Computed values

Ni2AgSb (space group Fm-3m) | PBEsol | mean atomic volume: 14 A^3/atom
NiAu3 (space group P4/mmm), under biaxial strain of -4.5% in the (001) plane | HSE06 | mean density of states in a window of roughly ±0.2 eV centred on E_F: 0.398 states/eV per atom | mean Fermi speed: 6.743 10⁵ m/s | strain-induced change in total energy: 14.16 meV per atom | mean in-plane stress σ_∥ (positive = tensile): -3.755 GPa
HfNb2C3 (space group P-3m1) | PBEsol | mean density of states in a window of roughly ±0.4 eV centred on E_F: 0.279 states/eV per atom
LuGa2AlO6 (space group R-3) | LDA | enthalpy of formation: -2.9 eV/atom
ZrTe2 (zirconium ditelluride) (space group R-3m), +1.2% uniaxial strain parallel to [11-20] | HSE06+D3(BJ) | computed E_gap: 0.0 eV
Ba3SrNb2O9 (space group P-3m1), -4.5% equibiaxial strain in (10-10), other strain components zero | HSE06+BSE | binding energy E_b of the lowest-energy direct exciton: 0.622 eV | E_opt (first bright exciton): 4.088 eV | real part of the complex refractive index at 589 nm with excitonic effects: 2.232
SrCaMgAsSb (space group Cmc2_1) | LAK | enthalpy of formation: -1.1 eV/atom
InB3P3Sb (space group R3m) | PBEsol | mean atomic volume: 16 A^3/atom
BaNiSn3 (space group I4mm), under biaxial strain of +1% in the (001) plane | SG4 | computed E_gap: 0.0 eV
AgAuTe2 (space group C2/m) | r2SCAN | mean atomic volume: 27 A^3/atom
ordered AuGaSe0.5S1.5 (space group Cm) | r2SCAN | enthalpy of formation: -0.5 eV/atom
H3OCl (space group R3m) | rVV10 (remark: doubtful: two programs disagree under rVV10) | mean atomic volume: 11 A^3/atom
SrVNO2 (space group Ima2), on the lattice of SrNbNO2 | evGW@r2SCAN | computed lowest direct bandgap: 3.860 eV
ScAgF4 (space group P4/mmm) | PBEsol (remark: without LO-TO splitting) | maximum zone-center phonon frequency (no LO-TO splitting): 452 cm-1
Ca2Cu2PAs (space group P-6m2), -1.6% uniaxial strain along [1-100] | HSE06 (remark: doubtful) | computed lowest direct bandgap: 1.277 eV
SrZrSO6 (space group P312) | r2SCAN | lattice parameter a: 5.120 Å | lattice constant c: 5.189 Å | theoretical density: 4.326 g/cm^3 | mean nearest-neighbor separation: 1.822 Å | d_min(Zr–first shell): 2.087 Å | distance from zirconium to the furthest atom in its first coordination sphere: 2.087 Å
Ni2CuIn (space group I-4m2) | LDA | mean density of states in a window of roughly ±0.2 eV centred on E_F: 0.536 states/eV per atom | mean Fermi speed: 5.233 10⁵ m/s
Cs2SrSnTe4 (space group I-42m) | PBEsol | mean atomic volume: 40 A^3/atom
Li5CuO4 (space group C2/m) | r2SCAN | low-frequency dielectric constant: 8
LaO2 (space group C2/m) | HSE12 | lowest ω_opt(Γ) (< 0 if imaginary): 103.8 cm-1
FrNa2AsS4 (space group I-42m), +1.5% biaxial strain in the (100) plane | PBEsol | lowest ω_opt(Γ) (< 0 if imaginary): 40.81 cm-1 | average high-frequency dielectric constant: 3.933 | n_avg (long-wavelength limit, mean over directions): 1.983
ZrFeRhGa (space group F-43m) | HSEsol | computed lowest direct bandgap: 0.800 eV | Voigt–Reuss–Hill shear modulus: 123.1 GPa | isotropic Young's modulus in the Voigt–Reuss–Hill (VRH) scheme: 308.6 GPa | elastic stiffness constant C11: 351.9 GPa | elastic stiffness constant C12: 137.0 GPa | elastic stiffness constant C44: 134.8 GPa
Mg7In (space group Fm-3m) | r2SCAN | enthalpy of formation: 0.0 eV/atom
CuCdInS3 (space group Cm) | r2SCAN | lowest ω_opt(Γ) (< 0 if imaginary): 54.69 cm-1
TaNiSi (space group F-43m), -1% biaxial strain in the (001) plane | PBEsol | mean density of states in a window of roughly ±0.2 eV centred on E_F: 0.726 states/eV per atom | mean Fermi speed: 3.875 10⁵ m/s | intraband plasma frequency ω_p (isotropic average): 4.742 eV | ω_p (basal plane): 4.798 eV | Drude plasma energy ħω_p along the c axis: 4.628 eV | (ρλ)_avg over directions: 9.220 10⁻¹⁶ Ω m²
ordered Li0.5Na0.5GaS2 (space group I-4) | optB86b-vdW | mean atomic volume: 22 A^3/atom
SnGeSi4 (space group Imm2), external pressure of 0.5 GPa | PBEsol | lowest ω_opt(Γ) (< 0 if imaginary): 71.00 cm-1 | Tr(κ_L)/3 at 300 K: 42.90 W/m·K | orientation-averaged phonon thermal conductivity at 300 K for isotopically pure material: 48.05 W/m·K
K4Br2IClF4 (space group Amm2) | r2SCAN | low-frequency dielectric constant: 7
SnZn4Te2Se3 (space group Cm) | HLE16 | average high-frequency dielectric constant: 6.418 | n_avg (long-wavelength limit, mean over directions): 2.533
K2ZrClI3Br2 (space group Cm) | PBE0 (remark: doubtful: this method may have relaxed the cell to another structure than the given one) | computed E_gap: 3.7 eV
HfRu2Si2 (space group I4/mmm) | r2SCAN | mean atomic volume: 15 A^3/atom
Nb2BP (space group P6_3/mmc) | HSE06 | mean atomic volume: 14 A^3/atom